Calculated properties

Crystal, Space group, Method, Theoretical band gap Eg [eV]
BaAsH, "P21/m, #11", PBEsol0+SOC, 1.53